Calculated properties

Task: estimate the r2SCAN with HSE06 band edges result for Pt5Ga3 on top of O-terminated diamond (110) (remark: this method failed its lab check).
Answer: n-type SBH 3.00 eV and p-type SBH 2.30 eV

Q: What does r2SCAN+rVV10 with HSE06 band edges give for single-layer WSe2 in contact with IrO2 (110) (remark: this method failed a lab check: a barrier's change between two contacts, against spectra)?
A: The n-type SBH is 1.79 eV and the p-type SBH is -0.04 eV.

Q: What does r2SCAN with HSE06 band edges give for TaPt2 on top of diamond (111) (remark: this method failed its lab check)?
A: The n-type SBH is 4.15 eV and the p-type SBH is 1.14 eV.

Task: estimate the r2SCAN+rVV10 with HSE06 band edges result for a CsCl-type TiRe (110)/cuprite Cu2O (110) stack (remark: this method failed a lab check: a barrier's change between two metals on one substrate).
Answer: n-type SBH 0.95 eV and p-type SBH 1.00 eV

Task: estimate the r2SCAN with hybrid band edges result for a film of Si0.5Ta0.5O1.93N0.21 on GaN (remark: a learned potential made the glass; this method failed a lab check: barrier for electrons).
Answer: CBO (Si0.5Ta0.5O1.93N0.21 minus GaN) 1.701 eV

Task: estimate the r2SCAN with HSE06 band edges result for La3Sn7 on top of SiGe (001) (remark: this method failed its lab check).
Answer: n-type SBH 0.56 eV and p-type SBH 0.47 eV

Task: estimate the r2SCAN with HSE06 band edges result for Pt2Si on top of Si (110), with Sr segregated at the interface (remark: this method failed its lab check).
Answer: n-type SBH 0.68 eV and p-type SBH 0.44 eV

Task: estimate the r2SCAN with HSE06 band edges result for TaNi2 on top of AlN (0001) (remark: this method failed its lab check).
Answer: n-type SBH 2.79 eV and p-type SBH 2.82 eV

Task: estimate the r2SCAN+rVV10 with HSE06 band edges result for Pd (111) on a rock salt-type KCl (001) substrate.
Answer: n-type SBH 3.16 eV

Task: estimate the r2SCAN+rVV10 with HSE06 band edges result for monolayer WSi2N4 on As(0001) (remark: this method failed a lab check: a barrier's change between two contacts, against spectra).
Answer: n-type SBH 1.509 eV and p-type SBH 1.185 eV

Q: What does r2SCAN with hybrid band edges give for a film of ZrO2 on InAs (remark: a learned potential made the glass; this method failed its lab check)?
A: The CBO (ZrO2 minus InAs) is 2.858 eV and the VBO (barrier for holes from InAs into ZrO2) is 2.354 eV.

Q: What does r2SCAN with HSE06 band edges give for ScIr on top of H-terminated diamond (110) (remark: this method failed its lab check)?
A: The n-type SBH is 4.71 eV and the p-type SBH is 0.59 eV.

Q: What does r2SCAN with HSE06 band edges give for IrO2 on top of ZnTe (110) (remark: this method failed a lab check: a barrier's change between two contacts on one III–V crystal; this method failed a lab check: a barrier's change between two nitrides or other such compounds on Si or Ge)?
A: The n-type SBH is 1.72 eV and the p-type SBH is 0.24 eV.

Q: What does r2SCAN with HSE06 band edges give for HfB2 on top of Si (110) (remark: this method failed its lab check)?
A: The n-type SBH is 0.38 eV and the p-type SBH is 0.74 eV.

Task: estimate the r2SCAN with HSE06 band edges result for Cd on top of 6H-SiC (000-1) (remark: this method failed its lab check).
Answer: n-type SBH 2.48 eV and p-type SBH 0.43 eV

Task: estimate the r2SCAN with hybrid band edges result for a film of Lu0.8Si0.2O1.6 on GaAs (remark: a learned potential made the glass; this method failed its lab check).
Answer: CBO (Lu0.8Si0.2O1.6 minus GaAs) 2.01 eV and VBO (barrier for holes from GaAs into Lu0.8Si0.2O1.6) 2.85 eV